DFT results

formula, case, method, remark, ⁶⁹Ga isotropic hyperfine coupling [MHz], anisotropic part (A∥ − a_iso)/2 of the ⁶⁹Ga hyperfine interaction [MHz]
GaN (gallium mononitride), "Fe substituting for Ga complexed with Zn substituting for Ga, charge -1, spin 5/2, about Cs symmetry, nucleus: Ga with 4 N at 1.94 to 1.95 Å, 3.19 Å from the atom with the most spin, mean of 2 alike, the lower in isotropic coupling's size of 2 such", HSE06, the isotropic part lacks core polarization, 5.90, 0.84